{"compound": "Sn substitution for Ni at the coincidence-lattice interface between NiAl(110) and O-terminated α-quartz SiO2(0001)", "system": "substituting on the most open Ni site, one solute atom per 1.74 nm², matched at 15:8 surface cells, rotated by 30°, SiO2 strained by 2.9% and 0.8%", "method": "r2SCAN", "remark": "not checked against measurements; an idealized interface, with no sites tried inside the SiO2; the partner has distorted", "segregation energy relative to a substitutional site in bulk NiAl (negative = favorable segregation) [eV]": -3.25}
{"compound": "Cu_Al substitutional defect at the coincidence-site interface of NiAl(110) and Ta-terminated WC-structured TaN(0001)", "system": "substituting on the most open Al site, one solute atom per 1.51 nm², matched at 13:20 surface cells, rotated by 16.1°, TaN strained by 1.5% and -0.6%", "method": "r2SCAN", "remark": "not checked against measurements; an idealized interface, with no sites tried inside the TaN", "segregation energy relative to a substitutional site in bulk NiAl (negative = favorable segregation) [eV]": -0.10}
{"compound": "Mg substituting for Al at the Σ3 (111)[1-10] symmetric tilt grain boundary in CsCl-type NiAl", "system": "one solute atom per 0.57 nm²", "method": "r2SCAN", "remark": "not checked against measurements", "ΔE_seg for the lowest-energy segregation site, bulk NiAl substitutional reference (negative = attractive) [eV]": -0.33}